When Mg4VO5 (space group No. 166) (start: HSE06) is calculated with DFT (HSE06), the HSE06 generalized Kohn–Sham gap underlying the G₀W₀ calculation is 3.12 eV.